First-principles data

* 6-fold site of α-AlF3(01-12), ligand transfer F* + Al(CH3)3 → CH3* + AlF(CH3)2, which hands CH3 to a top Al atom (originally bonded to 6 F), surface unit cell of 1.92 nm²: r²SCAN+rVV10 (remark: the saddle may be that of another motion) interatomic C-Al distance in the activated complex (bond made by the reaction) 3.33 Å, interatomic Al-F distance in the activated complex (bond made by the reaction) 1.99 Å, Al-C separation at the saddle point (bond broken in the reaction) 2.00 Å, F-Al separation at the saddle point (bond broken in the reaction) 2.10 Å, ν_imag of the transition state (lower bound) 124 cm^-1
* fluorine-passivated α-Al2O3(0001) with 10.2 fluorine atoms per nm², ligand transfer F* + AlCl(CH3)2 → CH3* + AlFCl(CH3), which hands CH3 to a top Al atom (originally bonded to 2 O and 2 F), surface unit cell of 1.37 nm²: r²SCAN+rVV10 (remark: the starting site has a lower form) interatomic C-Al distance in the activated complex (bond made by the reaction) 1.95 Å, interatomic Al-F distance in the activated complex (bond made by the reaction) 1.73 Å, Al-C separation at the saddle point (bond broken in the reaction) 3.05 Å, F-Al separation at the saddle point (bond broken in the reaction) 1.89 Å, ν_imag of the transition state (lower bound) 61 cm^-1